First-principles data

## ZrMnGe (zirconium manganese germanide) (#139), uniaxial [001] strain of +0.75%
GGA-PBEsol results
density of states N(E) averaged over approximately EF ± 0.2 eV: 0.725 states/eV per atom
DOS spin polarization near EF: 26.19 %
largest local spin magnetic moment μ_spin: 1.938 Bohr magnetons
MAE per atom (> 0 for easy axis): 0.111 meV atom⁻¹
E_MCA/V (easy axis positive): 1.120 MJ/m³
orbital magnetic moment μL of the most magnetic species: 0.014 Bohr magnetons

## Zr-Au compound Zr₅Au₃ (#123)
GGA-PBEsol results
density of states N(E) averaged over approximately EF ± 0.2 eV: 0.763 states/eV per atom
Voigt–Reuss–Hill shear modulus: 39.12 GPa
polycrystalline Young's modulus (Hill): 107.0 GPa
elastic stiffness constant C11: 179.8 GPa
elastic stiffness constant C12: 97.88 GPa
elastic stiffness constant C13: 126.8 GPa

## Zr5Se4 (I4/m), +2% uniaxial strain along [110], other dimensions held
GGA-PBEsol results
density of states N(E) averaged over approximately EF ± 0.2 eV: 0.651 states/eV per atom
energy relative to the unstrained structure: 3.316 meV atom⁻¹
tension-positive uniaxial stress: 2.435 GPa

## Al₂Bi₂Se₅ (aluminum bismuth selenide) (#164)
LDA results
density of states N(E) averaged over approximately EF ± 0.2 eV: 0.295 states/eV per atom

## CeCu₂Si₂ (cerium copper silicide) (#139)
MS1 results
remark: doubtful: the cells may be in different spin or electronic states, so their differences needn't come from the stated change
density of states N(E) averaged over approximately EF ± 0.2 eV: 0.906 states/eV per atom

## Ba-Rh-Ni compound BaRh₃Ni₂ (#191)
SG4 results
density of states N(E) averaged over approximately EF ± 0.2 eV: 1.260 states/eV per atom

## RbGeO (#139)
GGA-PBEsol results
density of states N(E) averaged over approximately EF ± 0.2 eV: 0.175 states/eV per atom

## LaCuGa3 (I4mm), +2% uniaxial strain along [110], other dimensions held
WC results
density of states N(E) averaged over approximately EF ± 0.2 eV: 0.335 states/eV per atom
energy relative to the unstrained structure: 3.287 meV atom⁻¹
tension-positive uniaxial stress: 2.704 GPa

## Hf₂TlC MAX phase
GGA-PBEsol results
density of states N(E) averaged over approximately EF ± 0.2 eV: 0.247 states/eV per atom

## Ru₂Hf₂C₃ (ruthenium hafnium carbide) (#12), uniaxially strained by +2.25% along [001], zero transverse strain
r²SCAN results
density of states N(E) averaged over approximately EF ± 0.2 eV: 0.511 states/eV per atom
energy relative to the unstrained structure: 6.985 meV atom⁻¹
tension-positive uniaxial stress: 7.817 GPa

## Zr₄MoN₅ (zirconium molybdenum nitride) (#166)
SOGGA results
density of states N(E) averaged over approximately EF ± 0.2 eV: 0.451 states/eV per atom

## SrPdNiSi₅ (strontium palladium nickel silicide) (#44), in the SrPdNiGa₅ lattice
MGGAC results
density of states N(E) averaged over approximately EF ± 0.2 eV: 0.328 states/eV per atom

## Ga3S4 (C2/m)
GGA-PBEsol results
density of states N(E) averaged over approximately EF ± 0.2 eV: 0.185 states/eV per atom
Voigt–Reuss–Hill shear modulus: 27.78 GPa
polycrystalline Young's modulus (Hill): 73.12 GPa
polycrystalline Poisson's ratio ν (Hill average): 0.316
polycrystalline P-wave velocity: 4.850 km s⁻¹
transverse wave speed cT in a polycrystalline solid: 2.515 km s⁻¹

## Ta₂GaC MAX phase (#194), ε_biax = -1% in the (0001) plane
LDA results
density of states N(E) averaged over approximately EF ± 0.2 eV: 0.378 states/eV per atom

## Lu-Mn-Sn compound LuMn₂Sn₂ (#139)
HSE results
remark: not the ground state
density of states N(E) averaged over approximately EF ± 0.2 eV: 0.520 states/eV per atom
largest local spin magnetic moment μ_spin: 4.279 Bohr magnetons

## Zr-Ir-Cu compound Zr₃Ir₂Cu (#65), uniaxial [001] strain of -1.5%
r²SCAN results
density of states N(E) averaged over approximately EF ± 0.2 eV: 0.592 states/eV per atom
tension-positive uniaxial stress: -2.377 GPa